Calculations on the reaction CH3CH(CH2)OH* → CH3C(CH2)OH* + H* on Pt(111) with RPBE//rev-vdW-DF2 (remark: not checked against measurements) yield a reaction energy E_rxn, non-interacting separate adsorbates of -0.17 eV.
With rev-vdW-DF2, we obtain for the reaction Pt(CH3)2(CO)2* + H* → Pt(CH3)(CO)2* + CH4* on Si-terminated PtSi(011) (axes b < a < c) precovered with 2.5 H per nm² (in-plane cell area 1.58 nm²) (remark: this method missed its lab check on clean surfaces' barriers; it may split as it lands) an ETS − EIS, with the reactants adsorbed separately as the initial state of 1.12 eV.
With r2SCAN+rVV10 + harmonic transition-state theory on rescaled r2SCAN geometries and vibrations, we obtain for diffusion of interstitial C in rhodium monosilicide (RhSi) (Pnma, #62) (fastest direction: [100]) (remark: not checked against measurements) a log10 diffusivity (m²/s, T = 100 °C) of -22.3, a log10 diffusivity (m²/s, T = 400 °C) of -15.1, a log10 diffusivity (m²/s, T = 800 °C) of -11.9, an activation energy for diffusion from the Arrhenius slope at 400 °C of 1.18 eV and a log10 D0 (D0 in m²/s, T = 400 °C) of -6.3.
Calculations on the reactant complex of the gas-phase protolysis Hf(N(CH3)2)3Cp + N2H4 → Hf(N(CH3)2)3(NH2NH) + CpH (in the singlet electronic state) with PW6B95-D3(BJ)//ωB97X-D3(BJ) (remark: not checked against measurements) yield a relative enthalpy ΔH at 298 K (isolated reactants taken as zero) of -39.8 kJ mol⁻¹.
With DFT (r2SCAN), we obtain for an O atom (bonded to 4 Zn at 1.94 to 1.98 Å) in amorphous Ga-Zn oxide (Ga:Zn = 1:5) (defect-free, quenched sample 4) (remark: such values missed their lab check; a learned potential made the glass) a C_Q(¹⁷O) of -1.85 MHz and an asymmetry ηQ of the quadrupole coupling tensor of 0.39.
With LC-ωPBE-D3(BJ)/SMD//B3LYP-D4, we obtain for the aqueous wet-etch step in which water breaks the Si-Br bond of the post-halogen-etch silicon model cluster Si(SiH3)3-Br (neat H₂O, associative path, 6 added explicit H₂O) (remark: this method missed its lab check; rough, as its top isn't a saddle) a ΔG‡ at 25 °C (maximum rise in G from the reactants or any prior minimum) of 26.7 kJ mol⁻¹ and a lg(k/s⁻¹) per bond from Eyring theory in pure H2O at 25 °C of 8.1.
Calculations on the third transition state in the aqueous cleavage of the Ti-O bond of TiF3-OSi(OH)3 (a cluster model of a silicate of Ti) by HF2⁻ (3 further explicit waters, etchant at 1 mol/L, a path on which the metal first binds the new group; at this point: H transfer) with ωB97M-V/SMD//B3LYP-D4 yield a Wiberg bond order (WBO) of the titanium–oxygen bond to the leaving group of 0.38, an IAO atomic charge at the Ti centre of 1.66 e and a leaving O atom charge (IAO) of -0.93 e.
With hybrid DFT (HSE06), we obtain for a Co atom occupying a Zr lattice site in baddeleyite (zirconium(IV) oxide) (charge 0, spin 5/2, about C1 symmetry, nucleus: Co with 6 O at 1.84 to 2.15 Å, part of the defect and with the most spin) (remark: transition-metal guests' couplings missed their lab check; the orbital term is left out, and may be large) an A_iso(⁵⁹Co) of -131 MHz and an axial hyperfine interaction constant b for Co-59 (A∥ = a + 2b) of 36.1 MHz.